compound & symmetry & method & result \\
\hline
Cs$_3$Ag$_2$NiCl$_9$ & P-3m1 & r2SCAN+U+rVV10 & Ag 4d partial density of states at the Fermi level per eV per Ag atom 0.65; Ni 3d partial density of states at the Fermi level per eV per Ni atom 0.10; Cl 3p partial density of states at the Fermi level per eV per Cl atom 0.27 \\
Ba$_4$TeI$_4$ & C2/m & r2SCAN+rVV10 & electric field gradient V$_{zz}$ at Te 1.40 ×10²¹ V/m²; Te-site field-gradient asymmetry parameter 0.24 \\
tetragonal K₄US₅ & I4 & r2SCAN+rVV10 & shortest U–S distance 2.51 Å; shortest K–S distance 3.08 Å \\
YCrIrO$_6$ & P-31c & r2SCAN+U & electron density-of-states effective mass 5.6 m₀; effective conduction band density of states (300 K) 3.4e+20 cm⁻³; energy distance to the next-lowest conduction band with the same spin orientation 0.17 eV; hole effective mass 3.3 m₀; hole DOS effective mass 4.4 m₀; hole effective density of states (Nv) at 300 K 2.3e+20 cm⁻³ \\
Sc$_4$SbTe$_2$Se & P2/m & r2SCAN & Sc 3d partial density of states at the Fermi level per eV per Sc atom 0.98; Sb 5s partial density of states at the Fermi level per eV per Sb atom 0.005; Sb 5p partial density of states at the Fermi level per eV per Sb atom 0.061; Te 5s partial density of states at the Fermi level per eV per Te atom 0.004; Te 5p partial density of states at the Fermi level per eV per Te atom 0.073; Se 4p partial density of states at the Fermi level per eV per Se atom 0.029 \\
NiPdSe$_3$ & P2$_1$/m & r2SCAN & absorption cross section per unit volume of a small sphere in water from 400 to 700 nm 20 μm²/μm³; absorption cross section per unit volume of a small sphere in water from 700 to 1350 nm 5.7 μm²/μm³ \\
Mg$_5$Au$_4$In & P4/mmm & r2SCAN & formation enthalpy -0.52 eV per atom \\
Ti$_4$Ru$_3$Cu & Pmmm & r2SCAN & Ti 3d partial density of states at the Fermi level per eV per Ti atom 0.76; Ru 4d partial density of states at the Fermi level per eV per Ru atom 0.18; Cu 3d partial density of states at the Fermi level per eV per Cu atom 0.33 \\